Computed values

Task: estimate the WC result for TiCoSi (Pnma, No. 62).
Answer: average DOS within approximately ±0.4 eV of the Fermi level 0.762 states/eV per atom

Task: estimate the r2SCAN+rVV10 result for a 2D slab of Ga₂SeS (bilayer, 0° twist, S at the hollow site) (remark: doubtful).
Answer: ionisation energy 5.75 eV